compound, space group, case, theory, remark, result
KCuO, I4/mmm, "(001) in-plane biaxial strain of +3%, no out-of-plane cell relaxation", DFT-r2SCAN, without LO-TO splitting, highest optical phonon frequency at Γ 582 cm⁻¹
Cu2CdSiS2Se2, Fmm2, -, DFT (LDA), -, atomic volume 19.6 Å³/atom
BeAg2GeS4, I-4, -, TASK, -, theoretical bandgap energy 2.60 eV
Sr2ThLi2Se5, C2/m, -, DFT-r2SCAN, -, formation energy -1.99 eV/atom